[r2SCAN] TiRu (space group Pm-3m, cubic), F interstitial (F_i), ground-state configuration, F adjacent to 2 Ru and 4 Ti: minimum F-Ru distance = 1.97 Å, minimum F-Ti distance = 2.23 Å, shortest distance from F to any Ru site of the undistorted host lattice = 1.53 Å